Simulation summary

## MgCdSn<sub>2</sub>P<sub>4</sub> [I-4], free carriers (electrons)
r2SCAN + spin-orbit coupling results
thermopower at 900 K for a doping level of 1e+18 cm⁻³: -430 μV/K
thermopower at 900 K for a doping level of 1e+19 cm⁻³: -252 μV/K
thermopower at 900 K for a doping level of 1e+20 cm⁻³: -170 μV/K

## PdHfF6 [Fm-3m]
r2SCAN and HSE06 results
remark: has imaginary modes
high-frequency dielectric constant ε<sub>∞</sub>: 2.16
RI: 1.47
Δn: 0.000
reflectance R (hν < E<sub>g</sub>): 0.036
optical polarizability: 9.62 Å³ per formula unit
highest polar LO phonon frequency: 622 cm-1

## Ba3MgSb2O9 [P63/mmc], at 600 K
DFT (r2SCAN) results
κ<sub>L</sub>: 1.7 W/m·K
isotope-pure lattice thermal conductivity (LTC): 1.8 W/m·K
κ<sub>lat</sub> (grain size 100 nm): 1.6 W/m·K
phonon thermal diffusivity: 0.64 mm²/s
isochoric heat capacity per unit volume: 2.71 MJ/(m³ K)
heat-capacity-weighted anharmonic phonon linewidth as a percentage of frequency: 5.3

## La<sub>2</sub>Zn<sub>6</sub>Ge<sub>3</sub> [P-62m], valence-band holes
HSE06 + spin-orbit coupling results
thermopower at 600 K for a doping level of 1e+18 cm⁻³: -44 μV/K
thermopower at 600 K for a doping level of 1e+19 cm⁻³: -43 μV/K
thermopower at 600 K for a doping level of 1e+20 cm⁻³: -36 μV/K
thermopower at 600 K for a doping level of 1e+21 cm⁻³: 60 μV/K